Simulation summary

IrNi3Si4 (Pm), -1% biaxial strain in the (100) plane by DFT (PBE) → density of states within about 0.2 eV of the Fermi energy 0.278 states/eV per atom, direction-averaged in-plane stress σip (positive for tension) -2.390 GPa
SrZn2Ag (P4/mmm) by PBE+D3(BJ) → density of states within about 0.2 eV of the Fermi energy 0.528 states/eV per atom, mean Fermi speed 5.206 10⁵ m/s
rock-salt hafnium(III) nitride by SCAN → density of states within about 0.2 eV of the Fermi energy 0.291 states/eV per atom, mean Fermi speed 11.31 10⁵ m/s
ScAlTe2H2 (Pmm2), at 8 GPa by DFT (PBE) (remark: doubtful: it relaxed to a cell whose proportions differ from the given one's by over 8%) → density of states within about 0.2 eV of the Fermi energy 0.195 states/eV per atom